DFT results

Task: estimate the r2SCAN result for GaRuF6 (R-3) (remark: without LO-TO splitting).
Answer: highest phonon wavenumber at q = 0 (without LO–TO splitting) 633 1/cm

Q: What does HSE06 with spin–orbit coupling give for tetragonal GaCd₂AgSe₄ (I4̄2m, No. 121)?
A: The Seebeck coefficient at zero doping and T = 900 K is -598 μV K⁻¹.

Task: estimate the r²SCAN+rVV10 and r²SCAN result for orthorhombic ordered W₀.₅Mo₀.₅Se₂ (Cmm2, No. 35).
Answer: average longitudinal optical (LO) phonon energy 34 meV

Task: estimate the r²SCAN+U result for Ni3Fe4(PO4)6 (P-1).
Answer: E_above_hull 0.0 meV per atom and theoretical density 3.98 g/cm3